Calculated properties

With optB88-vdW//rev-vdW-DF2, we obtain for CHOH(ads) → CH(ads) + OH(ads) on Mo(111) (remark: not checked against measurements) a reaction energy (each species adsorbed separately) of -1.74 eV.